B3-type GaN with cation-site occupancies of 4.17% Sr and 4.17% Hf, stress-free, one quasi-random Ga44Sr2Hf2N48 cell by r2SCAN+rVV10 => mean Bader charge on Ga atoms 1.64 e, mean Bader charge on Hf atoms 2.32 e, mean Bader charge on Sr atoms 1.41 e, mean Bader charge on N atoms -1.66 e
amorphous Ga-Zn-O with Ga:Zn = 5:1, O atom (bonded to 2 Ga and 1 Zn at 1.88 to 2.01 Å), defect-free, quenched sample 3 by r2SCAN with semicore states (remark: such values missed their lab check; a learned potential made the glass; the sign means little, as η is near 1) => C_Q (e²qQ/h) of ¹⁷O -3.25 MHz
yttrium monosilicide (Cmcm), complex of a vacancy on the Y sublattice and N in an interstitial position, in a hole beside the vacant site by RPBE + defect scattering theory (remark: not checked against measurements; probably only metastable against splitting into two defects) => average residual resistivity per at.% over crystal directions, dilute limit 79.4 μΩ cm per at.%
amorphous Ga-Zn-O with Ga:Zn = 1:2, Zn atom (bonded to 4 O at 1.90 to 2.08 Å), defect-free, quenched sample 7 by r2SCAN with semicore states (remark: such values missed their lab check; a learned potential made the glass; the sign means little, as η is near 1) => ⁶⁷Zn NQCC (C_Q) -16.5 MHz